4H-silicon carbide, Re-for-Si substitution (Re_Si), 4H polytype, charge +2, spin 1/2, on the quasi-cubic site of Si, about C1 symmetry, nucleus: Si with 4 C at 1.87 to 1.92 Å, 3.17 Å from the atom with the most spin | HSE (remark: the isotropic part lacks core polarization) | ²⁹Si isotropic hyperfine coupling constant -43.1 MHz | ²⁹Si anisotropic hyperfine parameter b (with A∥ = a + 2b) -5.07 MHz